Fr2NiVS4 [Fddd] by r²SCAN+rVV10 shifted to the HSE06 gap => RI (long-wavelength limit) 2.24, high-frequency dielectric constant ε∞ 5.02, index of refraction n for 589 nm light 2.35, static electronic birefringence 0.407, birefringence Δn at 589 nm 0.468, direct-transition absorption onset at α = 1 × 10⁴ cm⁻¹ 1.96 eV
YPt2In7 [I4/mmm] by r²SCAN => average QTAIM atomic volume of Y 17.6 Å³, average QTAIM atomic volume of Pt 25.4 Å³, average QTAIM atomic volume of In 23.4 Å³
Mn(NH3)2Br2 [C2/m] by HSE => calculated Eg 4.4 eV
Ta5W4Cr [P4/mmm] by r²SCAN => density of states at the Fermi energy including spin-orbit interaction 0.77 per eV per atom, cohesive energy Ec including the spin-orbit interaction 7.19 eV per atom
CaMg2Ag [P4/nmm] by r²SCAN => reflectance at 450 nm 81 %, reflectance at 550 nm 84 %, reflectance at 633 nm 81 %, reflectance at 650 nm 81 %
Ra2IBrF2 [P4mm] by HSE => calculated minimum direct band gap 5.63 eV, calculated band-gap energy (incl. SOC) 5.26 eV, calculated Eg^dir (with SOC) 5.26 eV
ScInGa2 [P4/mmm] by r²SCAN => interband imaginary permittivity ε″ at 0.5 eV 33, interband imaginary permittivity ε″ at 0.75 eV 14, interband imaginary permittivity ε″ at 1 eV 26, interband imaginary permittivity ε″ at 1.25 eV 40, interband imaginary permittivity ε″ at 1.5 eV 41, interband imaginary permittivity ε″ at 2 eV 34
Rb4Pu3HfSe8 [R-3m] by r²SCAN+rVV10 => worst-axis ρ0λ 561 ×10⁻¹⁶ Ω m², current spin polarisation P 100 %
Ba3Te2S [Immm] by r²SCAN+rVV10 => me*[010] 0.35 m_e, electron effective mass along a 0.46 m_e, electron mass parallel to the c-axis 0.53 m_e
SrNiRuGe2 [I-4m2] by r²SCAN => C11 181 GPa, C12 65.4 GPa, C13 56.0 GPa, C33 81.0 GPa, C44 64.8 GPa, C66 77.6 GPa
YSnF7 [P21] by r²SCAN => average QTAIM atomic volume of Y 11.8 Å³, average QTAIM atomic volume of Sn 9.2 Å³, average QTAIM atomic volume of F 15.4 Å³
WCoPt6 [C2/m] by r²SCAN => density of states at the Fermi energy including spin-orbit interaction 0.67 per eV per atom, cohesive energy Ec including the spin-orbit interaction 5.58 eV per atom
ZrMn2SiC [Cmcm] by r²SCAN (remark: metallic, and in good metals electrons carry most of the heat) => B/G 1.85, longitudinal sound velocity 6.69 km/s, transverse speed of sound 3.75 km/s, average elastic wave velocity vm 4.17 km/s, Debye temperature θD 531 K, minimum lattice thermal conductivity 1.4 W/mK
Ti2MnCo3 [P-3m1] by r²SCAN => ħω_p 2.83 eV, rms band velocity at the Fermi level 3.49 ×10⁵ m/s, ρλ 22.7 ×10⁻¹⁶ Ω m², minimum plasma frequency 2.55 eV, ωp,max 2.96 eV, product of bulk resistivity and mean free path (ρ0λ) along the optimal axis 21.0 ×10⁻¹⁶ Ω m²
half-Heusler MnNiSb by r²SCAN => K0 111 GPa
Hf3Ir2AuAl3 [P-62m] by r²SCAN => average QTAIM atomic volume of Hf 13.5 Å³, average QTAIM atomic volume of Ir 29.7 Å³, average QTAIM atomic volume of Au 30.6 Å³, average QTAIM atomic volume of Al 8.6 Å³